{"compound": "Ni(C2H5)Cl(ads) → NiCl(ads) + C2H5(ads) on Ni(111)", "method": "RPBE//rev-vdW-DF2", "remark": "this method puts whole depositions too far uphill", "reaction energy (each species adsorbed separately) [eV]": 0.42}
{"compound": "the reaction star-C4* → CCC* + C* on Ir(211)", "system": "star-C4: three bare carbon atoms around a fourth", "method": "r²SCAN+rVV10//rev-vdW-DF2", "remark": "not checked against measurements; the surface itself rearranges", "reaction energy (each species adsorbed separately) [eV]": -1.09}
{"compound": "CH3CH2C(a) → CH3CHC(a) + H(a) on the Ru(0001) facet", "method": "RPBE//rev-vdW-DF2", "remark": "not checked against measurements", "reaction energy (each species adsorbed separately) [eV]": 0.00}
{"compound": "formation of CH3* and NH* from CH3NH* on (021)-oriented C49-TiSi2 with silicon termination (axis convention a < c < b)", "method": "r²SCAN+rVV10//rev-vdW-DF2", "remark": "not checked against measurements", "reaction energy (each species adsorbed separately) [eV]": -0.68}
{"compound": "CH3CCH3* → CH3CCH2* + H* on the Al-terminated Al3Ti(110) surface", "method": "optB88-vdW//rev-vdW-DF2", "remark": "not checked against measurements", "reaction energy (each species adsorbed separately) [eV]": 0.38}
{"compound": "methyl-functionalized amorphous SiO2 (model of SiOCH) with 2.8 Si-CH3/nm² and 1.4 OH/nm²", "system": "reaction [C4H10O3Si]H* + Ru(EtCp)2 → [C4H10O3Si]Ru(EtCp)* + EtCpH (Ru(EtCp)2 = bis(ethylcyclopentadienyl)ruthenium) at a full inhibitor layer of butyltrihydroxysilane (bound by Si(nBu)(OH)3 → SiC4H11O3* + H*; 2.8 per nm²), less one molecule per cell,, 1.45 nm² cell", "method": "r²SCAN+rVV10", "remark": "not checked against measurements; one patch of a glass that a learned potential made; the separated products may be too high; the slab may have a lower form", "reaction energy (from the separated reactants to the separated products) [eV]": 1.68}
{"compound": "surface reaction HN(CH3)2_ads → N(CH3)2_ads + H_ads on NiSi(111), Ni/Si termination", "method": "rev-vdW-DF2", "remark": "not checked against measurements", "reaction energy (each species adsorbed separately) [eV]": -0.30}
{"compound": "clean Cu2O(111) surface", "system": "etch step HBr(g) → Br (on 1 Cu) + H (on 1 O) (HBr splitting its H-Br bond, starting over Cu and O), 1.24 nm² cell", "method": "rev-vdW-DF2//r²SCAN+rVV10", "remark": "not checked against measurements; the surface is metastable, as it has a lower form", "reaction energy (from the separated reactants to the product) [eV]": -1.85}
{"compound": "fluorinated α-Al2O3(0001), with 15.3 F per nm²", "system": "ligand transfer F* + BBr3 → Br* + BFBr2, which hands Br to a top Al atom (originally bonded to 3 O and 3 F), 1.37 nm² cell", "method": "HSE06-D3(BJ)//r²SCAN+rVV10", "remark": "not checked against measurements; a surface atom is also pulled from its site; the product has a lower form", "reaction energy (from the separated reactants to the separated products) [eV]": 2.07, "desorption energy of the gaseous product [eV]": 0.51}
{"compound": "the reaction Al(N(CH3)2)(hfac)* → Al(hfac)* + N(CH3)2* on Al-terminated θ-CuAl2(001)", "system": "hfac: hexafluoroacetylacetonate", "method": "r²SCAN+rVV10//rev-vdW-DF2", "remark": "this method puts whole depositions too far uphill", "reaction energy (each species adsorbed separately) [eV]": 0.77}
{"compound": "amorphous HfO2 with 6.7 OH per nm²", "system": "reaction [C4H10N]* + HfCp(NMe2)3 → NMe2* + [C4H10N]Hf(C5H5)(NMe2)2 (HfCp(NMe2)3 = (cyclopentadienyl)tris(dimethylamido)hafnium) at a full inhibitor layer of butylamine (bound by BuNH2 + OH* → C4H10N* + H2O; 4.2 per nm²), less one molecule per cell,, 1.19 nm² cell", "method": "ωB97M-V//r²SCAN+rVV10", "remark": "not checked against measurements; one patch of a glass that a learned potential made", "reaction energy (from the separated reactants to the separated products) [eV]": 0.33}
{"compound": "surface reaction C2H5(ads) → C2H4(ads) + H(ads) on Al/Ni-terminated NiAl(110) initially covered with CN at 4.3 per nm²", "system": "0.94 nm² cell", "method": "r²SCAN+rVV10//rev-vdW-DF2", "remark": "not checked against measurements; the search may have missed a lower arrangement of the layer", "reaction energy (each species adsorbed separately) [eV]": 0.03}
{"compound": "breakdown of Al(C2H5)Cl2 already adsorbed on Al/Ir-terminated IrAl(110) into AlCl2* and C2H5*", "method": "optB88-vdW//rev-vdW-DF2", "remark": "this method puts whole depositions too far uphill", "reaction energy (each species adsorbed separately) [eV]": -0.20}
{"compound": "the reaction Mo(NH)Cl4* → MoCl4* + NH* on Mo/N-terminated β-Mo2N(001)", "method": "rev-vdW-DF2", "remark": "this method puts whole depositions too far uphill", "reaction energy (each species adsorbed separately) [eV]": -0.49}
{"compound": "the reaction CHNH2* → NH2* + CH* on Si-terminated tetragonal WSi2(112)", "method": "RPBE//rev-vdW-DF2", "remark": "not checked against measurements; the surface itself rearranges", "reaction energy (each species adsorbed separately) [eV]": -1.45}
{"compound": "reaction Ta(N(CH3)2)2* + H* → Ta(N(CH3)2)* + HN(CH3)2* on Si-terminated TaSi2(10-12)", "method": "RPBE//rev-vdW-DF2", "remark": "this method puts whole depositions too far uphill", "reaction energy (each species adsorbed separately) [eV]": 0.05}